Computed values

monoclinic ordered In0.625Al0.375P (Cm, No. 8), arsenic atom occupying a phosphorus lattice site (As_P) (site 1 of 8), site fraction 1/16 / r²SCAN / cell length a 27.62 angstrom / unit-cell parameter b 4.054 angstrom / length of lattice vector c 7.033 angstrom / average bond length at the dopant site (4 nearest neighbors) 2.574 angstrom / change in cell volume per atom 0.623 %
triclinic Ga8B8P11TeSb4 (P1, No. 1) / HSE / calculated largest energy gap near the Fermi level 0.933 eV / calculated E_LUMO − E_HOMO 0.000 eV
half-Heusler LiZnAs (F-43m, No. 216), (110) surface plane, 16.6 Å slab / r2SCAN+D3(BJ) / E_vac − E_VBM 4.1 eV
Ga5Al3Sb8 (Cm), neutral Sb-on-Ga antisite (site 3 of 5), 48-atom cell / r2SCAN+D4 (remark: doubtful) / total magnetization of the cell 0.179 Bohr magnetons / largest atomic spin magnetic moment 0.020 Bohr magnetons
tetragonal LaNiGe (P4/nmm, No. 129), neutral interstitial lanthanum (La_i), 24-atom supercell, referenced to the pure elements / vdW-DF-C09 (remark: doubtful: it includes the strain energy of another functional's geometry) / E_f 2.0 eV
tetragonal V4Pd5 (I4/mmm, No. 139), (001) surface plane, 5.5 Å slab / r²SCAN / surface energy per unit area 2.0 J/m^2
rhombohedral MoB3 (R-3m, No. 166), aluminum atom occupying a boron lattice site (Al_B), site fraction 1/24 / LDA (remark: doubtful: it includes the strain energy of another functional's geometry) / substitutional energy 3.3 eV
rhombohedral Ti7Co6 (R-3m, No. 166) / vdW-DF-C09 (remark: doubtful: it includes the strain energy of another functional's geometry) / E_form -0.4 eV atom⁻¹
orthorhombic CsRbPdSe2 (Imm2, No. 44), (100) surface plane, 11.5 Å slab / GGA-PBEsol / calculated band gap Eg 0.0 eV
CaLaAl2Si2 (P-3m1), Hf substituting for Ca, 1 in 4 / LDA+SOC / substitutional energy 0.5 eV
orthorhombic In3GaAs2Sb2 (Pmm2, No. 25), tin atom occupying an antimony lattice site (Sn_Sb), site fraction 1/8 / r²SCAN / cell length a 4.381 angstrom / unit-cell parameter b 8.824 angstrom / length of lattice vector c 6.251 angstrom / average bond length at the dopant site (4 nearest neighbors) 2.723 angstrom / change in cell volume per atom -0.038 %
hexagonal KBaSb (P6_3/mmc, No. 194), (11-20) surface plane, 11.9 Å slab / HSE / E_vac − E_VBM 2.8 eV
wolframite-type ScTaO4 (P2/c), Br substituting for O (next to 2 Sc and 1 Ta), 1 in 16 / r²SCAN / total magnetization of the cell 1 Bohr magnetons
tetragonal La8SiBi5 (I-4, No. 82) / r2SCAN+D3(BJ)-ATM / DOS near EF (about ±0.4 eV) 0.896 states/eV per atom
BaMgAu2, (11-20) film, thickness: approx. 14 Å, indexing: ordered cell, substitution: Pd for outermost Au / HSE12 / DOS near EF (about ±0.2 eV) 0.309 states/eV per atom
trigonal MgCu8In3 (P3m1, No. 156), silicon atom occupying an indium lattice site (Si_In) (next to 12 Cu, 3 In and 1 Mg), site fraction 1/9 / PET-MAD-S 1.6 (machine-learned potential) / substitutional energy 1.0 eV